Simulation summary

[r2SCAN+rVV10] Cr2Mg2O7 (space group C2/m, No. 12) (remark: doubtful): mh* (harmonic average over directions) = 4.459 mₑ
[r2SCAN meta-GGA] ordered La2S0.5Se2.5 (space group Immm, No. 71) (remark: doubtful): mh* (harmonic average over directions) = 0.777 mₑ
[DFT-LDA] Sc2AlNbO7 (space group Cm) (remark: doubtful): mh* (harmonic average over directions) = 3.175 mₑ
[optB88-vdW] LuCl2Br (space group C2/m, No. 12): mh* (harmonic average over directions) = 0.954 mₑ
[r2SCAN+D3(BJ)] BiSc2SbTe6 (space group Cm, No. 8): mh* (harmonic average over directions) = 0.341 mₑ
[DFT (PBEsol)] SrGeV2O8 (space group C2/m, No. 12): mh* (harmonic average over directions) = 1.835 mₑ
[DFT-LDA] Al4In2Te5Se (space group Cm, No. 8): mh* (harmonic average over directions) = 1.021 mₑ
[PBEsol+D3] ordered CaSe0.8Te0.2 (space group I4/m, No. 87): mh* (harmonic average over directions) = 0.371 mₑ